Computed values

PBEsol run on TaNbO5 (Pmn21), (100) surface, 9.6 Å film finished: electron affinity = 4.07 eV
EAM (force field) run on fcc Au, (111) surface plane, 11.8 Å film finished: surface energy = 1.20 J/m² [measured: Au (Fm-3m): mean surface energy 1.41 J/m² (near melting point)]